DFT results

crystal; case; theory; diagonal element of the isotropic on-site force-constant matrix of Pb [eV/Å²]
beta-silicon carbide; substitutional Pb impurity at the C site, charge +3, 3 unpaired electrons; r2SCAN meta-GGA; 17.5